formula; symmetry; case; functional; remark; result; experimental value
Cd4SSeTe2; Pmm2; -; DFT-HSE06; -; calculated band gap 0.00 eV; -
GaAlNP; Pmc2_1, #26; at 9 GPa; MS0; -; volume 14.2 Å³ per atom; -
gamma-Si3N4; Fd-3m; +1.6% uniaxial strain along [001]; DFT (LDA); -; calculated smallest direct gap 3.218 eV; unstrained Si3N4 (γ, spinel, Fd-3m): band gap = 5.05 eV (direct)
ZrSnSe4; P2/m, #10; -; HISS; doubtful; calculated band gap 0.40 eV; -
Ti3TaNb2W3Al3; Imm2, #44; -1% biaxial strain in the (001) plane; DFT-r2SCAN; -; lowest optical phonon at the zone centre (negative if imaginary) 93.18 cm⁻¹; -
Zr4NiPd; I422, #97; -; DFT-r2SCAN; -; calculated band gap 0.00 eV; -
magnesium zirconate; R3c, #161; -; rigid-ion Morse (force field); -; volume 11.7 Å³ per atom; -
K2H2S; C2/c; -; DFT (LDA); -; calculated smallest direct gap 3.902 eV; -
ordered Hg0.5Mg0.5Se0.75Te0.25; P-4m2, #115; -0.8% biaxial strain in the (100) plane; DFT-PBEsol; -; volume 28.6 Å³ per atom; -
YTlS2; R-3m; on the lattice of YTlSe2; DFT-r2SCAN; without LO-TO splitting; highest zone-center phonon 245 cm⁻¹; -
PdSe2Br6; P-1, #2; at 4 GPa; r²SCAN+D3(BJ); -; "longest distance from Pd to its first shell of neighbours 2.450 Å; change in volume -16.76 %"; -
BaPt2Cd2; I4/mmm; at 3 GPa; DFT-r2SCAN; -; lowest optical phonon at the zone centre (negative if imaginary) 69.80 cm⁻¹; -
La2PBr2; C2/m, #12; -; vdW-DF-cx; -; density of states within about 0.4 eV of the Fermi level 0.311 states/eV per atom; -
SrCr2C2; I4/mmm, #139; -; DFT-PBEsol; -; lowest optical phonon at the zone centre (negative if imaginary) 87.27 cm⁻¹; -
In3Al3P2Sb4; P3m1, #156; -; PET-MAD-S 1.6 (machine-learned potential); -; lowest optical phonon at the zone centre (negative if imaginary) 25.86 cm⁻¹; -
ZrSnO4; I-4m2, #119; +2.4% biaxial strain in the (001) plane; B3PW91; -; calculated smallest direct gap 5.320 eV; -
LaHfNbO6; P-31c, #163; -0.5% biaxial strain in the (0001) plane; r²SCAN-L; -; "energy relative to the unstrained cell 0.782 meV/atom; mean in-plane stress, positive in tension -1.446 GPa"; -
CaZn2As2; P-3m1, #164; on the lattice of CaCd2As2; TASK; -; calculated band gap 0.84 eV; -
Zr2CSb; P6_3/mmc, #194; -; DFT-r2SCAN; without LO-TO splitting; highest zone-center phonon 527 cm⁻¹; -
Ta3GaC; Cmcm, #63; -; optB88-vdW; doubtful: it includes the strain energy of another functional's geometry; formation energy -0.49 eV per atom; -
Li2MgGeSe4; I-4, #82; -; WC; -; volume 24.3 Å³ per atom; -
MgLa2SiO6; R-3, #148; -; PET-OMat-S (machine-learned potential); -; "elastic constant C44 97.32 GPa; Poisson's ratio (Hill average) 0.245; longitudinal speed of sound in a polycrystal 6.818 km/s; transverse speed of sound in a polycrystal 3.961 km/s; elastic Debye temperature 582.5 K"; -
ordered AlP0.5As0.5; P-4m2, #115; at 1 GPa; DFT-r2SCAN; without LO-TO splitting; highest zone-center phonon 425 cm⁻¹; -
ordered BaSe0.5S0.25Te0.25; Pmmm, #47; -; DFT-PBEsol; doubtful; electron effective mass 0.41 electron masses; -
YInGaAlAs4; Pm, #6; -; DFT (LDA); -; electron effective mass 0.09 electron masses; -
WMo5Al2; P-4m2; -; SevenNet-0 (machine-learned potential); -; lowest optical phonon at the zone centre (negative if imaginary) 112.7 cm⁻¹; -
LuSeF; P-6m2, #187; -; DFT-PBEsol; -; volume 16.9 Å³ per atom; -
KSnH; P2_1/m, #11; -; DFT-PBEsol; -; lowest optical phonon at the zone centre (negative if imaginary) 72.00 cm⁻¹; -
chalcopyrite zinc germanium phosphide; I-42d, #122; -1.5% biaxial strain in the (001) plane; DFT-PBEsol; -; "lowest optical phonon at the zone centre (negative if imaginary) 91.91 cm⁻¹; mean electronic relative permittivity 12.25; long-wavelength refractive index (mean over directions) 3.500"; unstrained ZnGeP2 (chalcopyrite, I-42d): electronic permittivity = 10.07, refractive index = 3.1 (mid-infrared)
TaHf2AlB8; P6/mmm, #191; -; PET-OMAD-S (machine-learned potential); -; formation energy -0.71 eV per atom; -
Y2H2Se3S; Pm, #6; -; rVV10; -; formation energy -1.23 eV per atom; -
ordered Cd0.5Hg0.25Zn0.25Se; Cm, #8; -; SOGGA11; -; formation energy -0.50 eV per atom; -